Computed values

compound & space group & case & theory & remark & isotropic component of the ¹⁷⁷Hf hyperfine tensor [MHz] & dipolar ¹⁷⁷Hf hyperfine coupling constant T (A∥ = a$_{iso}$ + 2T) [MHz] \\
\hline
HfO2 & Pca21 & Al on Hf's site, charge 0, spin 1/2, about C1 symmetry, nucleus: Hf with 7 O at 2.04 to 2.27 Å, 3.69 Å from the atom with the most spin & HSE06 & a lower, rearranged state exists; the electron may be partly the host's own; the isotropic part lacks core polarization & -3.93 & 0.11 \\
HfSiO$_{4}$ & I4$_{1}$/amd & oxygen divacancy, charge -3, spin 1/2, about C1 symmetry, nucleus: Hf with 6 O at 2.11 to 2.68 Å and 1 Hf at 3.06 Å, 3.06 Å from the atom with the most spin & PBEsol on HSE06 geometries & hardly checked against measurements for such a metal; the orbital term is left out, and may be large; the isotropic part lacks core polarization & 107 & 8.88 \\